First-principles data

CaInMgSr in F-43m, No. 216 by r2SCAN -> G 19.1 GPa, E 47.1 GPa, Poisson's ratio ν 0.23, crystallographic density D_x 3.49 g/cm3, hydrostatic bulk modulus 29.3 GPa, universal anisotropic index 2.4
Ca3In2Ga3 in Cmcm by r2SCAN -> interband imaginary permittivity ε″ at 0.5 eV 26, interband imaginary permittivity ε″ at 0.75 eV 26, interband imaginary permittivity ε″ at 1 eV 29, interband imaginary permittivity ε″ at 1.25 eV 28, interband imaginary permittivity ε″ at 1.5 eV 31, interband imaginary permittivity ε″ at 2 eV 26
C7H4AgNO5 in P21/c, No. 14 by r2SCAN+rVV10 -> V_zz(Ag) -12.1 ×10²¹ V/m², Ag-site field-gradient asymmetry parameter 0.62, V_zz(N) -2.28 ×10²¹ V/m², N-site field-gradient asymmetry parameter 0.01, magnitude of C_Q(N) 1.13 MHz, highest N NQR frequency 0.850 MHz
Fe2Ni5Zr2 in C2/m, No. 12 by r2SCAN -> stiffness coefficient c11 305 GPa, stiffness coefficient c12 124 GPa, stiffness coefficient c13 90.5 GPa, stiffness coefficient c22 288 GPa, stiffness coefficient c23 121 GPa, stiffness coefficient c33 318 GPa
CuInPd6 in P4/mmm, No. 123 by r2SCAN -> minimum palladium–copper bond distance d_min 2.71 Å, shortest Pd–Pd distance 2.71 Å, minimum palladium–indium bond distance d_min 2.79 Å
GaNbV2 in P4/mmm, No. 123 by r2SCAN -> interband imaginary permittivity ε″ at 3 eV 24, interband imaginary permittivity ε″ at 5 eV 9.7
CaCdCsI5 in C2/c, No. 15 by r2SCAN+rVV10 -> average volume per atom 45.6 Å^3/atom
BaRuTeO6 in P312 by HSE06 -> calculated E_g 2.16 eV
H4Th2Tl in I4/mcm, No. 140 by r2SCAN -> shortest H–H distance 1.99 Å, minimum thorium–hydrogen bond distance d_min 2.34 Å, minimum thallium–hydrogen bond distance d_min 3.13 Å
I2Mg2Te in R-3m, No. 166 by r2SCAN+rVV10 -> V_zz(Mg) -0.016 ×10²¹ V/m², Mg-site field-gradient asymmetry parameter 0.00, magnitude of C_Q(Mg) 0.076 MHz, highest Mg NQR frequency 0.023 MHz, V_zz(Te) -0.37 ×10²¹ V/m², Te-site field-gradient asymmetry parameter 0.00
Ba2Br2Cu2O11Te4 in P-1, No. 2 by r2SCAN -> CBM effective mass 5.90 m₀
Ba2O16Ti7 in R-3, No. 148 by r2SCAN -> effective hole mass parallel to the ab plane 3.5 m₀, hole effective mass along [001] 3.1 m₀
AlGaNi2Rh2Ti2 in P-4m2, No. 115 by r2SCAN -> interband ε_2 averaged over 800–2500 nm 29
double perovskite strontium copper tellurate by r2SCAN -> calculated hydrostatic deformation potential of the lowest direct gap (dE/d ln V) 2.09 eV, normalized volume derivative of the magnetic moment, (V/M)(dM/dV) 0.06, hydrostatic bulk modulus 129 GPa
Cu3Sc in R-3m, No. 166 by r2SCAN -> Sc 3d projected DOS at the Fermi level (states/eV per Sc atom) 1.22, Cu 3d projected DOS at the Fermi level (states/eV per Cu atom) 0.15
BrI3U in Cmcm, No. 63 by r2SCAN+rVV10 -> maximum local spin magnetic moment μ_spin within a sphere 1.99 μB
Al5Co6Ge in Cmmm, No. 65 by r2SCAN -> Co 3d electron count per atom (filled states) 8.1, centroid of the occupied Co 3d PDOS (E_F = 0) -2.07 eV, Al 3p electron count per atom (filled states) 2.3, centroid of the occupied Al 3p PDOS (E_F = 0) -4.55 eV, Ge 4s electron count per atom (filled states) 1.2, centroid of the occupied Ge 4s PDOS (E_F = 0) -10.31 eV
Gd6WO12 in R-3 by r2SCAN -> average Bader charge of Gd 2.15 e, average Bader charge of W 3.16 e, average Bader charge of O -1.34 e
AcFePtO6 in P312 by r2SCAN+U -> formation energy per atom -1.76 eV atom⁻¹
In2K2Te3 in C2/m, No. 12 by r2SCAN+rVV10 -> energy offset between the first and second valence bands 0.50 eV
AlAu6Sr in P4/mmm, No. 123 by r2SCAN -> absorption cross section per particle volume (C_abs/V) for a small sphere immersed in water, 400 to 700 nm 31 μm²/μm³, absorption cross section per particle volume (C_abs/V) for a small sphere immersed in water, 700 to 1350 nm 3.1 μm²/μm³
CoIn2Pd3Se6 in P-3m1, No. 164 by r2SCAN -> Co 3d projected DOS at the Fermi level (states/eV per Co atom) 0.43, Pd 4d projected DOS at the Fermi level (states/eV per Pd atom) 0.11, In 5s projected DOS at the Fermi level (states/eV per In atom) 0.26, In 5p projected DOS at the Fermi level (states/eV per In atom) 0.095, Se 4p projected DOS at the Fermi level (states/eV per Se atom) 0.13
NOSe2Y3 in C2/m, No. 12 by r2SCAN shifted to the HSE06 gap -> refractive index at 589 nm at 41° to the c axis 2.49, n(589 nm) at 49° from the a axis 2.55, refractive index at 589 nm for light polarized along b 2.56
BrCuP4S3 in Cmce, No. 64 by r2SCAN+rVV10 -> Cu 3d electron count per atom (filled states) 9.7, occupied Cu 3d band center relative to the valence band maximum -1.84 eV, P 3p electron count per atom (filled states) 3.2, S 3p electron count per atom (filled states) 4.3, Br 4p electron count per atom (filled states) 5.6, occupied Br 4p band center relative to the valence band maximum -2.37 eV
Fr5AuPoO2 in P4/mmm by r2SCAN+rVV10 -> Au 5d electron count per atom (filled states) 9.4, occupied Au 5d band center relative to the valence band maximum -3.61 eV, Po 6p electron count per atom (filled states) 5.2, occupied Po 6p band center relative to the valence band maximum -1.17 eV, O 2p electron count per atom (filled states) 5.3, occupied O 2p band center relative to the valence band maximum -1.84 eV
C3La2W2 in C2/m, No. 12 by r2SCAN -> interband imaginary permittivity ε″ at 0.5 eV 45, interband imaginary permittivity ε″ at 0.75 eV 37, interband imaginary permittivity ε″ at 1 eV 29, interband imaginary permittivity ε″ at 1.25 eV 28, interband imaginary permittivity ε″ at 1.5 eV 22, interband imaginary permittivity ε″ at 2 eV 13
CdRbTbTe3 in Cmcm, No. 63 by r2SCAN+rVV10 -> hole effective mass along a 0.20 m₀, hole effective mass along [001] 1.3 m₀, m_h* along b 1.8 m₀
NaLi2SbBr6 in R3 by r2SCAN+rVV10 shifted to the HSE06 gap -> refractive index perpendicular to the c axis at 589 nm 2.21, n_c(589 nm) 2.17
Ru2Sm5 in C2/c, No. 15 by r2SCAN -> density of states at the Fermi level 0.79 per eV per atom
MoTi2V2 in C2/m, No. 12 by r2SCAN -> B_0 129 GPa
GeRuTb in Pnma, No. 62 by r2SCAN (remark: metallic, and in good metals electrons carry most of the heat) -> bulk/shear modulus ratio 2.55, compressional wave velocity 4.51 km/s, transverse sound velocity 2.29 km/s, average elastic wave velocity v_m 2.57 km/s, Debye temperature 288 K, κ_L,min 0.72 W/mK
anti-post-perovskite NPV3 by r2SCAN -> B_0 248 GPa